At the r2SCAN on HSE06 geometries level, Nb on Hf's site next to interstitial H in monoclinic HfO2 (space group P21/c) (charge -1, spin 1/2, about C1 symmetry, nucleus: Nb with 1 H at 1.76 Å and 7 O at 2.08 to 2.32 Å, part of the defect and with the most spin) (remark: not checked against measurements) shows a quadrupole coupling eQVzz/h of ⁹³Nb of -42.1 MHz.

At the r2SCAN on HSE06 geometries level, Nb on Zr's site next to interstitial F in monoclinic ZrO2 (space group P21/c) (charge -2, spin 1, about C1 symmetry, nucleus: Nb with 7 O at 2.07 to 2.35 Å, part of the defect and with the most spin) (remark: not checked against measurements) shows a quadrupole coupling eQVzz/h of ⁹³Nb of -57.9 MHz.